DFT results

compound; case; method; remark; ²⁹Si isotropic hyperfine coupling constant [MHz]; ²⁹Si anisotropic HFCC A_aniso (A∥ = A_iso + 2A_aniso) [MHz]
Si; substitutional Al complexed with interstitial Co, charge 0, spin 1, about C3v symmetry, nucleus: Si with 4 Si at 2.35 to 2.36 Å, 4.58 Å from the atom with the most spin, mean of 3 alike; DD-PBE0 on HSE06 geometries; the isotropic part lacks core polarization; -3.97; -0.68